Calculated properties

Crystal; Symmetry; System; Method; Calculated band gap [eV]
orthorhombic CaO2; Cmcm; -3% biaxial strain in the (001) plane; HSE06; 4.61